[r2SCAN meta-GGA] SnZr2CGe2 (space group I-4m2, No. 119), -1.5% biaxial strain in the (001) plane: strain normal to the (001) plane = 2.217 %
[TPSS] Hf2Ni (space group I4/mcm, No. 140): density of states within about 0.2 eV of the Fermi level = 0.922 states/eV per atom